Calculated properties

low-density amorphous InGaZnO4 (4.75 g/cm³), O vacancy (charge +1; the missing O was bonded to 1 In, 1 Ga and 2 Zn; nearest metals Zn at 2.1 Å, Ga at 2.2 Å, In at 2.4 Å, Zn at 2.9 Å and Zn at 2.9 Å) by HSE06 (remark: not checked against measurements; a learned potential made the glass) → energy with respect to the mean of the two adjacent charge states (positive means this state is never stable) 0.91 eV